Calculated properties

With rev-vdW-DF2, we obtain for the H adatom on SiCl-precovered, Si-terminated CoSi2(111) (5.4 SiCl per nm²) (1.12 nm² cell) a shortest bond from adsorbate H to surface Co of 1.61 Å and a shortest bond from adsorbate H to surface Si of 1.72 Å.